r²SCAN+rVV10 gives RbNaZrS₃ (space group #15) an effective mass of holes in the [10−1] direction of 0.69 m₀, an effective mass of holes in the [101] direction of 1.1 m₀ and an effective hole mass parallel to b of 2.9 m₀.

r2SCAN predicts that Hf₃NiPd₂GaAl₂ (space group #38) has an imaginary dielectric function ε2 (interband only) at 0.5 eV of 8.4, an imaginary dielectric function ε2 (interband only) at 0.75 eV of 27, an imaginary dielectric function ε2 (interband only) at 1 eV of 35, an imaginary dielectric function ε2 (interband only) at 1.25 eV of 34, an imaginary dielectric function ε2 (interband only) at 1.5 eV of 30 and an imaginary dielectric function ε2 (interband only) at 2 eV of 25.

HSE06 gives Ba3PdAs4 (space group Immm) a theoretical E_gap of 0.20 eV.

r²SCAN+U shifted to the HSE06 gap gives Co₄InO₈ (space group #12) a theoretical onset energy in excess of the band gap Eg of 0.10 eV, a direct-transition absorption onset at α = 10 × 10⁴ cm⁻¹ of 2.43 eV, a direct contribution to the absorption coefficient at 589 nm of 0.00 per μm and a limiting efficiency of a 0.5-micrometre-thick solar cell based on the direct absorption spectrum of 16.3 %.

r2SCAN predicts that lacunar spinel GaV₄Se₈ (space group #216) has a bulk modulus B0 of 68 GPa.

r2SCAN predicts that ordered Sr₁.₅Ca₁.₅Ga₂ (space group #38) has a stiffness coefficient c44 of 1.9 GPa, a stiffness coefficient c55 of 23.9 GPa and a stiffness coefficient c66 of 23.1 GPa.

r²SCAN+rVV10 gives TlLaBr₄ (space group #15) a theoretical E_gap of 3.81 eV.

r²SCAN+rVV10 gives BiPoI (space group #156) a formation energy from the elements of -0.36 eV per atom.

r2SCAN gives Ca4Au10In3 (space group Cmce) a density of states at the Fermi energy of 0.29 per eV per atom.

r2SCAN predicts that Pt₁₂CuSn₃ (space group #123) has a Fermi-level DOS projected onto Pt 5d orbitals (per eV per Pt atom) of 0.72, a Fermi-level DOS projected onto Cu 3d orbitals (per eV per Cu atom) of 0.48, a Fermi-level DOS projected onto Sn 5s orbitals (per eV per Sn atom) of 0.095 and a Fermi-level DOS projected onto Sn 5p orbitals (per eV per Sn atom) of 0.11.

r2SCAN gives La6PdAg5 (space group Cmmm) a La 5d electron count per atom (filled states) of 2.2, a La 5d-band center vs. EF (occupied states) of -1.77 eV, a La 4f electron count per atom (filled states) of 0.2, a La 4f-band center vs. EF (occupied states) of -1.58 eV, a Pd 4d electron count per atom (filled states) of 9.2 and a Pd 4d-band center vs. EF (occupied states) of -3.22 eV.

r2SCAN gives NbAgGa₂ (space group #123) a mean imaginary part of the interband dielectric function from 800 to 2500 nm of 15.

r2SCAN predicts that Ca₂RuIrO₆ (space group #12) has a dE_g/dP of -6.4 meV/GPa, a theoretical band gap volume deformation potential of 1.12 eV, a theoretical volume deformation potential of the minimum direct band gap of 0.48 eV, a normalized volume derivative of the magnetic moment, (V/M)(dM/dV) of 0.68 and a bulk modulus of 174 GPa.

r2SCAN gives Mn₂Rh (space group #63) a mean atomic volume of 13.9 Å3/atom.

r2SCAN predicts that the 119Sn Mössbauer spectrum of NbVSnC (space group #164) has a δ(Sn) relative to CaSnO₃ or SnO₂ of 2.01 mm/s, a Sn quadrupole splitting of 2.24 mm/s, an electric field gradient (EFG) Vzz at tin nuclei of -27.0 ×10²¹ V/m² and a ηQ(Sn) of 0.00.

r2SCAN gives Zr₅AgIn₄ (space group #123) an unscreened intraband plasma energy of 3.95 eV, a minimum unscreened plasma energy over polarizations of 2.45 eV, a lowest plasmon energy ħω_pl of 13.95 eV, a solar absorptance αs (opaque) of 45 %, a luminous transmittance T_lum for a 10 nm thin film of 29 % and a spectral width of the hyperbolic regime of 0.00 eV.